Simulation summary

r2SCAN predicts that hexagonal Ba7KNi8O24 (P-6m2) has a largest atomic moment of 0.05 μB, a magnetisation of 0.02 T and a size of the spin polarisation at Fermi level of 57 %.
HSE06 predicts that hexagonal CuFeO5Sc2 (P-6m2) has a largest atomic moment of 3.83 μB, a magnetisation of 0.00 T and a lead of parallel spins over the best other order of -224 meV per magnetic atom.
r²SCAN+rVV10 gives triclinic InS4Ta (P1) a largest atomic moment of 0.32 μB, a magnetisation of 0.00 T, a size of the spin polarisation at Fermi level of 0.00 % and a lead of parallel spins over the best other order of -27 meV per magnetic atom.
r2SCAN gives orthorhombic B4Fe2Ta (Immm) a largest atomic moment of 1.95 μB, a magnetisation of 0.00 T, a size of the spin polarisation at Fermi level of 0.00 % and a lead of parallel spins over the best other order of -63.5 meV per magnetic atom.
r²SCANh predicts that Li27Mg6Mn5N22 (P1) (remark: the magnetic order is undecided) has a largest atomic moment of 1.61 μB, a magnetisation of 0.16 T and a lead of parallel spins over the best other order of 1 meV per magnetic atom.
r2SCAN predicts that cubic S4Sc3 (Fd-3m) (remark: the magnetic order is undecided) has a largest atomic moment of 0.09 μB, a magnetisation of 0.03 T, a size of the spin polarisation at Fermi level of 13 % and a lead of parallel spins over the best other order of 1.3 meV per magnetic atom.
r2SCAN predicts that trigonal Al3FePd2 (P-3m1) has a largest atomic moment of 2.04 μB, a magnetisation of 0.00 T, a size of the spin polarisation at Fermi level of 0.00 % and a lead of parallel spins over the best other order of -57 meV per magnetic atom.
r²SCAN+rVV10 predicts that monoclinic MnP5Sc3Ti (Pm) (remark: the magnetic order is undecided) has a largest atomic moment of 3.70 μB, a magnetisation of 0.25 T, a size of the spin polarisation at Fermi level of 12 % and a lead of parallel spins over the best other order of 0.0 meV per magnetic atom.